Computed values

quartz (O2Si) (P3_221), Si-site C neighboring Si-site Hf, charge +1, spin 1/2, about C1 symmetry, nucleus: Hf with 4 O at 1.89 to 2.04 Å, part of the defect, 2.94 Å from the atom with the most spin by DD-PBE0 on HSE06 geometries (remark: the isotropic part lacks core polarization) → A_iso(¹⁷⁷Hf) -0.87 MHz, ¹⁷⁷Hf anisotropic hyperfine parameter b (A∥ = a + 2b) -0.09 MHz
aqueous conversion of [Sn(C6H6O7)(H2O)] (distorted seesaw, singlet, ligand bound by 1 alcohol OH and 2 carboxyl O, protonated at carboxyl O and coordinated alcohol O) to [Sn(C6H6O7)(H2O)] (seesaw, singlet, ligand bound by 1 alcohol O and 2 carboxyl O, protonated at carboxyl O ×2), ligand, in any protonation state: citrate by ωB97M-V/SMD//B3LYP-D4 with no outer waters (remark: not checked against measurements) → standard ΔG at 25 °C 0.0 kJ mol⁻¹
amorphous Al2O3 with 7.2 OH/nm², band of the bend of OH bonded to Al (mixed with the antisymmetric Al-O stretch of OH bonded to three Al; the lower in wavenumber of 2 such; one mode per cell), 1.1 nm² cell by r²SCAN+rVV10 (remark: not checked against measurements; one small patch, and a learned potential made the glass; less sure, as it couples to atoms that were held) → per-cell infrared absorption intensity for light polarized normal to the surface 46 km/mol
intermediate of the gas-phase ligand exchange Ta((CH3)3CN)(N(CH3)2)3 + Al(CH3)2Cl → Ta((CH3)3CN)(N(CH3)2)2Cl + Al(N(CH3)2)(CH3)2, singlet, with both the old and the new bonds by ωB97M-V//ωB97X-D3(BJ) (remark: not checked against measurements) → H_rel (298 K, separated reactants as zero) -146.3 kJ mol⁻¹
formation of Ir(1,5-COD)* and cyclo[C(CH2CH2)CHCHCHCH]* from Ir(cyclo[C(CH2CH2)CHCHCHCH])(1,5-COD)* on Ir(100), cod: 1,5-cyclooctadiene by rev-vdW-DF2 (remark: this method puts whole depositions too far uphill; an adsorbate's ring lies on the surface, and has nearly left its metal) → ΔE_rxn (species adsorbed separately) -1.09 eV
the reaction SiH3CH3* → SiH2CH3* + H* on Si/Ti-terminated C54-TiSi2(131) (axes a < b < c) by optB88-vdW//rev-vdW-DF2 (remark: not checked against measurements) → ΔE_rxn (species adsorbed separately) -0.54 eV
amorphous oxide of In and Ga in the atomic ratio 1:5, Ga atom (bonded to 5 O and 1 H; to 6 O without the defect; 2.13 Å from the defect) at an O vacancy holding one H (charge +1; as H on metal; the missing O was bonded to 3 Ga; nearest metals Ga at 2.0 Å, Ga at 2.1 Å, Ga at 2.2 Å, In at 3.5 Å and In at 3.7 Å) by r²SCAN (remark: such values missed their lab check; a learned potential made the glass; the sign means little, as η is near 1) → ⁷¹Ga quadrupolar coupling constant C_Q -12.2 MHz, ηQ 0.95
the reaction Al(CH3)2Cl* → Al(CH3)2* + Cl* on Al-terminated Al3Ti(110) precovered with 3.6 N(CH3)2 per nm², 1.4 nm² cell by harmonic transition-state theory on r²SCAN+rVV10//rev-vdW-DF2 (remark: the same calculation in rev-vdW-DF2 missed its lab check on clean surfaces' barriers; an adsorbed state may be short-lived; the layer rearranges into a higher form than its reference, and a lower one may exist; may be too fast, as any rise to the separated fragments isn't counted) → log10 of the forward rate constant in s⁻¹ at 200 °C 6.0, log10 of the forward rate constant in s⁻¹ at 300 °C 6.8, log10 of the forward rate constant in s⁻¹ at 400 °C 7.3
Cr(CO)6 adsorbed on bare monoclinic HfO2(-111), coverage 0.76 per nm², intact by r²SCAN+rVV10 (remark: not checked against measurements) → E_ads (negative for stable adsorption) -1.58 eV
an antiparallel bilayer of BN sliding from Ab Ba to Ab Cb stacking, sites lettered from the bottom, anions in capitals by optB86b-vdW (remark: not checked against measurements; this method probably binds layers somewhat too strongly) → interlayer binding energy (in Ab Ba stacking) 23.96 meV/Å², sliding barrier (out of Ab Ba stacking) 5.61 meV per unit cell, sliding barrier per area (out of Ab Ba stacking) 1.028 meV/Å², sliding barrier (out of Ab Cb stacking) 1.81 meV per unit cell
clean MgO(100), one impact of a neutral 35 eV Ar atom, incident along the normal, aimed at a point 0.1 Å from the highest Mg atom, on a line that passes 0.10 Å from Mg at the top and 0.09 Å from O 2.1 Å below the top, slab at 0 K, at the moment of the greatest force on the projectile by r²SCAN molecular dynamics (remark: the total energy wasn't well conserved; one trajectory, not a mean) → kinetic energy carried by the projectile 12.09 eV
(111)-oriented bixbyite In2O3 with a clean surface, reaction In* + iPrOH(g) → In(OiPr)* + H* (on O) at a top In atom (originally bonded to 5 O), 1.78 nm² cell by ωB97M-V//r²SCAN+rVV10 (remark: not checked against measurements; a state may be metastable) → ligand-uptake reaction energy -1.83 eV
monoclinic ZrO2 (P21/c), F on O's site next to interstitial F, charge -1, spin 1/2, on the O site with 3 Zr at a mean 2.09 Å, about C1 symmetry, nucleus: O with 4 Zr at 2.13 to 2.30 Å, 2.3 Å from the atom with the most spin by DD-PBE0 on HSE06 geometries → ¹⁷O isotropic hyperfine coupling constant -1.38 MHz, anisotropic part b of the ¹⁷O hyperfine interaction (A∥ = a_iso + 2b) -3.29 MHz, electric quadrupole interaction constant eQV_zz/h of O-17 -0.94 MHz, net spin within the atom's Voronoi cell 0.035 electrons
ordered In0.25Al0.75As (P-43m), As-site Si, an ordered alloy by DD-RSH-CAM (remark: not converged with the cell's size; this method missed its lab check on levels) → zero-phonon line for electron capture in charge state 0 1.86 eV, relaxation energy E_rel (electron capture, initial charge 0) 0.28 eV, mean phonon energy ħω for electron capture at q = 0 32 meV, Huang–Rhys factor S (lower bound, electron capture, q = 0) 8.9, classical NMP barrier (e⁻ capture, initial charge state 0) 2.19 eV, PL band maximum ħω_max for radiative capture of a CBM electron in charge state 0 1.57 eV
interstitial Co atom in Si-rich hydrogenated amorphous silicon nitride (a-SiN:H) containing 13 at.% H, charge +2, mean over cells' lowest sites by r²SCAN (remark: this method missed its lab check; the glass is a bond-switching model; charge or spin leaves the guest in some cells) → shortest interatomic distance from Co 1.68 Å
(2×2)-O/Ru(0001) (0.25 ML, hcp hollow), C atom (bonded to 3 H and N; one of 8 alike) of intact adsorbed Zr(NMe2)4, coverage 0.99 per nm² by RPBE ΔSCF on r²SCAN+rVV10 geometries (remark: not checked against measurements) → core-level C 1s binding-energy shift (relative to C bonded to 3 H and N in gaseous Zr(NMe2)4, a mean over 8 such atoms, after adding the adsorbate-free surface's work function) -1.15 eV
product complex of the gas-phase ligand exchange Co(tmeda)Cl2 + Al(C2H5)3 → Co(tmeda)(C2H5)Cl + Al(C2H5)2Cl, quartet; tmeda: tetramethylethylenediamine by ωB97X-D3(BJ) → r(Al–Cl) for the bond made in the reaction 2.20 Å, Mayer bond order (MBO) of the Al–Cl bond created during the reaction 0.84
luzonite Ga0.75Al0.25As (P-43m), Ga-site K, an ordered alloy by r²SCAN with HSE06 band edges → (+1/0) donor level above the valence band 0.19 eV, (+1/0) donor level below the conduction band 1.48 eV, (0/-1) acceptor level above the valence band 0.57 eV, (0/-1) acceptor level below the conduction band 1.10 eV, (-1/-2) double acceptor level above the valence band 0.87 eV, (-1/-2) double acceptor level below the conduction band 0.80 eV
bare germanium (001) wafer surface, 2×1 reconstructed, reaction Si2H6(g) → Si2H5* + H* (dissociative adsorption; Si2H5 goes to the Ge atom and H to the B atom) at the two atoms of one dimer (bare Ge and bare B), 2.56 nm² cell by r²SCAN+rVV10 (remark: this method missed its lab check on barriers; a barrierless path may exist; one fragment hasn't reached its own site) → Ea from the adsorbed state 0.23 eV, ΔE‡ measured from the infinitely separated reactants -0.30 eV, overall activation energy, largest rise from any state to a later one 0.23 eV
beta-Si3N4 (P63/m), P on Si's site next to a vacancy of N, on the N site with 3 Si neighbours at a mean 1.74 Å, net spin 0 μB at charge 0 and 1 μB at charge -1 by r²SCAN (remark: one charge is never the lowest (negative U); this method missed its lab check) → (0/-1) acceptor level above the valence band 3.55 eV, (0/-1) acceptor level below the conduction band 1.44 eV
vacant O site near the interface of SiO2 on the (110) surface of Si0.75Ge0.25 strained to Si, 0.1 Å into the Si0.75Ge0.25 from interface 1, total charge +1, reaction: Si-H-Si → Si-Si + H on a nearby anion by HISS (remark: one path at one site in one model; the products have a lower arrangement; not checked against measurements) → reverse activation energy 1.77 eV, reaction energy ΔEr (EFS − EIS) 0.35 eV
process Si(NH2)3(NHSiF3) + H2O → Si(NH2)4 + SiF3(OH) in the aqueous phase, undissociated molecules at 1 mol/L in pure water, no explicit solvent by DLPNO-CCSD(T)/CBS//B3LYP-D4 plus ωB97M-V/SMD solvation (remark: checked against only a few measurements) → free-energy change ΔG from reactants to products at 25 °C -21.5 kJ mol⁻¹
bilayer of HfSSe (Se-Hf-S from the bottom) on GaSe midway between AbbA BaC and AbbA CbA stacking, sites lettered from the bottom, anions in capitals, strained to a common lattice by HSE06-D3(BJ) on r²SCAN+rVV10 geometries (remark: not checked against measurements) → dipole potential step (upper vacuum relative to lower vacuum) 39.4 mV
Rh_2 on W(110)-(2×1)-O (0.5 ML, threefold hollow sites), lowest form found, including any reaction with the surface by PBEsol (remark: the same calculation in r2SCAN+rVV10 missed its lab check; it reacts with the surface, and a lower structure may well be missing) → per-atom dissociation energy of the supported cluster into isolated adatoms 0.13 eV, E_form per atom (vs. bulk metal) 0.27 eV